{"formula": "adsorbate-free Rh (111) facet", "case": "surface Rh atom (bonded to 9 Rh, and to F of the adsorbate; 0.1 Å above the adsorbate-free surface's top heavy atom; one of 4 alike) beside intact adsorbed MoF6, areal coverage of 1.01 per square nanometer", "xc": "r2SCAN on r2SCAN+rVV10 geometries", "Bader charge of Rh (ground state) [e]": 0.15, "Bader charge of Rh (with the core hole, counting its charge) [e]": 0.01, "range of the initial-state Rh 3d5/2 shifts over the like atoms (highest less lowest) [eV]": 0.17}